Calculated properties

r2SCAN+rVV10 predicts that NdNpO2I2 (space group No. 99) has a hole eff. mass (ab plane) of 16 m0.

DFT (r2SCAN) predicts that GdYAg2Se4 (space group Cmm2) has a 4d orbital population per Ag atom (occupied states) of 9.8, an occupied Ag 4d band center relative to the valence band maximum of -3.71 eV, a 5d orbital population per Gd atom (occupied states) of 1.8, a 4f orbital population per Gd atom (occupied states) of 7.1, an occupied Gd 4f band center relative to the valence band maximum of -5.24 eV and a 4d orbital population per Y atom (occupied states) of 1.8.

DFT (r2SCAN) predicts that VRuIrZn (space group F-43m) has an avg. Bader charge (V) of 1.31 e, an avg. Bader charge (Ru) of -0.51 e, an avg. Bader charge (Ir) of -1.21 e and an avg. Bader charge (Zn) of 0.41 e.

r2SCAN+rVV10 predicts that C12H8AgN3O5 (space group P-1) has a m*h (9° off [1−1−1]) of 1.2 m0 and a hole effective mass at 29° from the a* axis of 13 m0.

r2SCAN+U+rVV10 gives TlBiMnBr6 (space group No. 163) a 6s orbital population per Tl atom (occupied states) of 2.0, an occupied Tl 6s band center relative to the valence band maximum of -3.41 eV, a 6p orbital population per Tl atom (occupied states) of 0.8, a 6s orbital population per Bi atom (occupied states) of 2.0, an occupied Bi 6s band center relative to the valence band maximum of -9.68 eV and a 6p orbital population per Bi atom (occupied states) of 2.0.

r2SCAN+rVV10 predicts that LaAgMgTe3 (space group No. 11) has an average Bader volume per Ag atom of 20.1 Å3, an average Bader volume per La atom of 23.4 Å3, an average Bader volume per Mg atom of 6.8 Å3 and an average Bader volume per Te atom of 40.6 Å3.

DFT (r2SCAN) gives SrMg2Au2In (space group No. 164) an avg. Bader charge (Sr) of 1.42 e, an avg. Bader charge (Mg) of 1.51 e, an avg. Bader charge (Au) of -2.03 e and an avg. Bader charge (In) of -0.36 e.

hybrid DFT (HSE06) predicts that CrSb2O2Se3 (space group No. 139) has a theoretical energy band gap of 0.00 eV.

DFT (r2SCAN) predicts that IrZn2 (space group No. 123) has an imaginary part of the dielectric constant due to interband transitions at 0.5 eV of 35, an imaginary part of the dielectric constant due to interband transitions at 0.75 eV of 27, an imaginary part of the dielectric constant due to interband transitions at 1 eV of 15, an imaginary part of the dielectric constant due to interband transitions at 1.25 eV of 9.7, an imaginary part of the dielectric constant due to interband transitions at 1.5 eV of 7.1 and an imaginary part of the dielectric constant due to interband transitions at 2 eV of 6.0.

DFT (r2SCAN) predicts that MnRh5Ir2 (space group I4/mmm) has a free-carrier plasma frequency of 5.52 eV, a Fermi velocity vF (rms) of 4.28 ×10⁵ m/s, a resistivity–mean free path product (ρλ) of 7.50 ×10⁻¹⁶ Ω m², a minimum unscreened plasma frequency of 4.51 eV, a maximum plasma frequency of 5.97 eV and a ρλ product along the best axis of 6.59 ×10⁻¹⁶ Ω m².

r2SCAN+U gives CaFeO3 (space group No. 167) a μ_0M_s of 0.87 T and a spin polarisation at the Fermi level of 100 %.

DFT (r2SCAN) predicts that Pt7ZnSi2 (space group No. 139) has a closest Pt–Si contact distance of 2.42 Å and a closest Pt–Zn contact distance of 2.80 Å.

DFT (r2SCAN) predicts that Nb2Pd9Au (space group No. 123) has an avg. Bader charge (Nb) of 1.53 e, an avg. Bader charge (Pd) of -0.31 e and an avg. Bader charge (Au) of -0.25 e.

hybrid DFT (HSE06) gives Cr3BO6 (space group No. 62) a theoretical minimum direct energy gap of 4.26 eV.

DFT (r2SCAN) gives UPdGa5 (space group No. 123) an electronic DOS at the Fermi energy of 0.42 per eV per atom.

r2SCAN+rVV10 gives MgGa2Te4 (space group No. 82) an ab-plane effective electron mass of 0.48 m0 and an electron mass parallel to the c-axis of 0.39 m0.

r2SCAN shifted to the HSE06 gap predicts that Ca2MgNpO6 (space group No. 14) has a zero-frequency electronic refractive index of 1.98, an ε_inf of 3.91, a n at 589 nm of 2.02, a static electronic birefringence of 0.018, an optical birefringence at 589 nm of 0.019 and an Abbe's number of 33.

r2SCAN+U predicts that CaZrV2O7 (space group No. 5) has a 300 K effective density of valence-band states NV of 1.6e+20 cm⁻³, an E(VB) − E(VB−1) in the spin channel of the valence-band maximum of 0.10 eV and a separation of the valence-band edges of the two spin channels of 2.40 eV.

r2SCAN+rVV10 gives C14H4S12 (space group No. 2) a ΔE(VB1–VB2) of 0.63 eV.

r2SCAN shifted to the HSE06 gap gives Ho3GaO6 (space group No. 36) (remark: 4f levels left out) a direct absorption edge (α = 1 μm⁻¹) of 5.56 eV, a theoretical E_onset − Eg of 0.23 eV, a direct absorption edge (α = 10 μm⁻¹) of 6.25 eV, an optical absorption coefficient for vertical transitions at a wavelength of 589 nm of 0.00 per μm and a maximum theoretical PV efficiency for a 0.5-micrometer-thick absorber (direct absorption only) of 0.0 %.

DFT (r2SCAN) predicts that ZrMnPt2 (space group No. 139) has a CIELAB lightness L* of 78, an a* coordinate in CIELAB color space of 4, a CIELAB b* of 5 and a chroma in the CIE L*a*b* colour space of 6.

r2SCAN+rVV10 gives the 119Sn Mössbauer resonance in Y6SnGe2Se3 (space group No. 12) a Sn Mössbauer shift δ (w.r.t. CaSnO3 or SnO2) of 1.96 mm/s, a quadrupole splitting (QS) at the Sn site of -0.58 mm/s, a tin electric field gradient (Vzz) of 6.92 ×10²¹ V/m² and an asymmetry parameter of the electric field gradient at Sn of 0.28.

hybrid DFT (HSE06) gives LiCoCrO4 (space group No. 15) a maximum absolute site-projected moment within Cr spheres of 2.40 μ_B and a maximum absolute site-projected moment within Co spheres of 1.08 μ_B.

DFT (r2SCAN) predicts that KInSiF6 (space group No. 149) has an ab-plane effective electron mass of 1.3 m0 and an electron mass parallel to the c-axis of 0.49 m0.

DFT (r2SCAN) gives InTaS2 (space group No. 194) a Ta NQCC (absolute value) of 805 MHz, a highest zero-field quadrupole resonance frequency of the Ta nuclei of 173 MHz, a sulfur electric field gradient (Vzz) of 0.96 ×10²¹ V/m², an asymmetry parameter of the electric field gradient at S of 0.00, a S NQCC (absolute value) of 1.61 MHz and a highest zero-field quadrupole resonance frequency of the S nuclei of 0.805 MHz.

r2SCAN with spin–orbit coupling gives CsCoC4O4 (space group No. 82) a spin-orbit-induced spin splitting in the valence band of 17 meV and a conduction-band spin splitting of 0.00 meV.

DFT (r2SCAN) predicts that Zr2MnGa2 (space group No. 127) has a volume per atom of 18.4 Å3/atom.

DFT (r2SCAN) gives SrCa2AlO (space group No. 123) an imaginary part of the dielectric constant due to interband transitions at 0.5 eV of 5.3, an imaginary part of the dielectric constant due to interband transitions at 0.75 eV of 3.1, an imaginary part of the dielectric constant due to interband transitions at 1 eV of 4.5, an imaginary part of the dielectric constant due to interband transitions at 1.25 eV of 4.3, an imaginary part of the dielectric constant due to interband transitions at 1.5 eV of 5.0 and an imaginary part of the dielectric constant due to interband transitions at 2 eV of 9.4.

DFT (r2SCAN) gives LaGdNi4In2 (space group No. 25) a volume per atom of 18.6 Å3/atom.

r2SCAN+rVV10 gives La2InGaSe5 (space group Cmc21) an E above hull of 115 meV/atom, an atomization energy per atom of 4.56 eV per atom and a D_calc of 5.63 g/cm³.

DFT (r2SCAN) predicts that K2TlBiF6 (space group No. 146) has a density of states effective mass for electrons of 2.0 m0, an effective density of states for electrons at T = 300 K of 6.8e+19 cm⁻³, a ΔE to next CB of 0.47 eV, a hole effective mass mh* of 1.5 m0, a hole density-of-states effective mass of 1.5 m0 and a 300 K effective density of valence-band states NV of 4.5e+19 cm⁻³.

DFT (r2SCAN) gives Sc5TiAu4 (space group P4/mmm) a theoretical fundamental gap including spin–orbit effects of 0.00 eV.